DFT results

formula & symmetry & system & method & remark & result \\
\hline
RbAg3S2 & C2/m & - & r2SCAN meta-GGA & - & m$_{h}$* (harmonic average over directions) 0.786 m_e \\
MgAg$_{2}$C$_{2}$O$_{6}$ & P$\bar{3}$ & - & SCAN & doubtful & m$_{h}$* (harmonic average over directions) 2.171 m_e \\
Mo4S6TeSe & Pm & - & r2SCAN+D3(BJ) & - & m$_{h}$* (harmonic average over directions) 0.870 m_e \\
MgZn$_{3}$O$_{4}$ & Pmc2$_{1}$ & +4.5% shear, axes [010] and [001] & r2SCAN+D4 & - & m$_{h}$* (harmonic average over directions) 0.885 m_e; ΔE vs. the undeformed cell 3.169 meV/atom; tangential stress 1.859 GPa \\
Na2CdSnCl6 & R3 & - & DFT (PBEsol) & - & m$_{h}$* (harmonic average over directions) 1.472 m_e \\
C$_{6}$H$_{14}$N$_{8}$NiO$_{2}$ & P2$_{1}$/c & under 4 GPa & rev-vdW-DF2 & doubtful & m$_{h}$* (harmonic average over directions) 3.718 m_e \\
Li$_{3}$N & P6/mmm & -2.4% equibiaxial strain in (0001) & DFT-LDA & - & m$_{h}$* (harmonic average over directions) 1.335 m_e \\
CuAgGa$_{2}$S$_{3}$Te & Cm & - & rMS-RPBEl & doubtful & m$_{h}$* (harmonic average over directions) 0.282 m_e \\
Ga$_{5}$N$_{2}$P$_{2}$As & Imm2 & - & DFT (PBEsol) & doubtful & m$_{h}$* (harmonic average over directions) 0.169 m_e \\
AgScSeTe & R3m & - & WC & doubtful: the gap is so narrow that the bands may be inverted & m$_{h}$* (harmonic average over directions) 0.183 m_e \\
Ge2N2O & Cmc21 & - & DFT (PBEsol) & - & m$_{h}$* (harmonic average over directions) 1.464 m_e \\
C18H10Cl2O2S2 & P-1 & at 1 GPa & rVV10 & doubtful & m$_{h}$* (harmonic average over directions) 4.242 m_e \\